Simulation summary

Crystal  Case  Method  Remark  Energy change on reactant adsorption (adsorbed minus separated) [eV]
(001)-oriented silicon with a clean 2×1 surface  reaction NH3(g) → NH2* + H* (dissociative adsorption) at facing atoms of two dimer rows (bare Si and bare Si), in-plane supercell area of 2.36 nm²  r2SCAN+rVV10  not checked against measurements  -1.67